Substitutional Ca on the Tb site in Tb2S3 (space group No. 62) (site 4c at 0.19 0.25 0.5) was studied in HSE06 hybrid DFT (remark: 4f levels left out), where its (−1/+1) level relative to the valence band maximum equals 0.30 eV and its (−1/+1) level's depth below the conduction band minimum equals 1.02 eV. Within DD-RSH-CAM, substitutional P on the Si site in sillenite Bi12SiO20 is found to have a (0/+1) level relative to the valence band maximum of 4.27 eV and a (0/+1) level's depth below the conduction band minimum of 0.00 eV.